DFT-LDA gives AgBr<sub>2</sub>K (P-3m1, #164) a V/N of 26.8 Å³/atom.